CaAl₂Si₂ (P6₃/mmc)
functional: r²SCAN
11 component of the elastic stiffness tensor in Voigt notation: 138 GPa
12 component of the elastic stiffness tensor in Voigt notation: 44.2 GPa
13 component of the elastic stiffness tensor in Voigt notation: 34.9 GPa
33 component of the elastic stiffness tensor in Voigt notation: 94.9 GPa
44 component of the elastic stiffness tensor in Voigt notation: 27.0 GPa

Ta₂MoTe₂S₄ (P3m1)
functional: r²SCAN+rVV10
average QTAIM atomic volume of Ta: 12.9 Å^3
average QTAIM atomic volume of Mo: 15.5 Å^3
average QTAIM atomic volume of Te: 29.5 Å^3
average QTAIM atomic volume of S: 24.5 Å^3